L12 Cu3Au (Pm-3m) by revPBE → density of states within about 0.2 eV of the Fermi level 0.295 states/eV per atom, mean Fermi velocity 8.547 10⁵ m/s
TaMnPb2Si2 (C2/m) by optB88-vdW → density of states within about 0.2 eV of the Fermi level 0.613 states/eV per atom, spin polarisation near the Fermi level -26.47 %, largest spin moment on one atom 3.434 μB
WS3 (tungsten sulfide) (Pm-3m) by optB88-vdW → density of states within about 0.2 eV of the Fermi level 0.655 states/eV per atom, mean Fermi velocity 5.091 10⁵ m/s
V2NbN3 (vanadium niobium nitride) (P-6), (0001) in-plane biaxial strain of +1.5% by DFT-LDA → density of states within about 0.2 eV of the Fermi level 0.263 states/eV per atom, energy relative to the unstrained cell 9.293 meV/atom, mean in-plane stress, positive in tension 10.41 GPa
TiMg intermetallic (R-3m) by DFT-LDA (remark: doubtful) → density of states within about 0.2 eV of the Fermi level 0.694 states/eV per atom
SnSiGe2 (P-4m2) by DFT (PBEsol) (remark: doubtful) → density of states within about 0.2 eV of the Fermi level 0.029 states/eV per atom
CSi7 (Pm) by r2SCAN meta-GGA → density of states within about 0.2 eV of the Fermi level 0.053 states/eV per atom, shear modulus (Hill average) 76.70 GPa, Young's modulus (Hill average) 186.2 GPa, Poisson's ratio (Hill average) 0.214, Vickers hardness (empirical estimate) 11.58 GPa, longitudinal speed of sound in a polycrystal 9.183 km/s
SiSn (I-4m2) by DFT-LDA → density of states within about 0.2 eV of the Fermi level 0.388 states/eV per atom, mean Fermi velocity 12.68 10⁵ m/s